## cubic diamond (carbon), complex of a carbon vacancy and silicon on a lattice site, charge +1, spin 1/2, about C2h symmetry, nucleus: C with 3 C at 1.51 to 1.53 Å and 1 Si at 2.00 Å, 2.7 Å from the atom with the most spin, mean of 4 alike
hybrid DFT (HSE06) results
isotropic ¹³C hyperfine coupling constant: 23.6 MHz
b(¹³C) (where A∥ = a + 2b): 8.46 MHz
N↑ − N↓ in the atom's Voronoi cell: 0.070 electrons
s-projected spin magnetization within the atom's PAW sphere: 0.005 electrons
p-projected spin magnetization within the atom's PAW sphere: 0.045 electrons